Computed values

N4Nb5 in R-3m was studied in r²SCAN, where its net magnetic moment μ equals 0.00 Bohr magnetons per atom.
Within HSEsol, Ba2Sb2Te5 in P2_12_12_1 (spin polarisation off) is found to have a theoretical band gap Eg of 0.99 eV.
Within r²SCAN+rVV10, Cr2Mg2S5 in C2/m is found to have a ΔHf of -1.33 eV atom⁻¹.
Within r²SCAN+rVV10, Br6Cs2ErIn in Fm-3m is found to have a ΔHf of -1.84 eV atom⁻¹.
Ge3InN5 in Pm was studied in r²SCAN, where its ΔHf equals -0.10 eV atom⁻¹.
CaGa in Cmcm (spin polarisation off) was studied in r²SCAN, where its ρ_calc equals 3.54 g/cc, its atomisation energy per atom equals 3.00 eV atom⁻¹ and its electronic DOS g(EF) equals 0.444 per eV per atom.
Within r²SCAN+rVV10, Ag2SbZn in P-3m1 is found to have a ρ_calc of 8.45 g/cc, an energy relative to the most stable decomposition products of 52 meV atom⁻¹, an atomisation energy per atom of 2.69 eV atom⁻¹ and an electronic DOS g(EF) of 0.23 per eV per atom.
Within r²SCAN+U, CoTi2O4 in I41/a is found to have a maximum local magnetic moment of 2.47 μB, a magnetic polarization J of 0.15 T and an energy gain of the FM state over the most stable alternative spin configuration of -45 meV per magnetic atom.
Within r²SCANh, chalcopyrite AgGaS2 in I-42d is found to have a net magnetic moment μ of 0.00 Bohr magnetons per atom.
VPd2Cu in I4/mmm (double counting: fixed, bands: pbesol, kelvin: 600) was studied in PBEsol+DMFT at 600 K with a fixed double counting, where its proportion of states on the magnetic ions at the poorer edge of the DMFT band gap, defined as 0 if the gap is absent or set by a broad band equals 0.00 %.
Within r²SCAN+rVV10, NiSnSb2S6 in P-31m is found to have a maximum local magnetic moment of 1.28 μB, a magnetic polarization J of 0.00 T, an unsigned degree of spin polarisation at EF of 0.00 % and an energy gain of the FM state over the most stable alternative spin configuration of -73 meV per magnetic atom.
Within r²SCAN+rVV10, PtTe4Ti2 in Cm (remark: the magnetic order is undecided) is found to have a net magnetic moment μ of 0.02 Bohr magnetons per atom.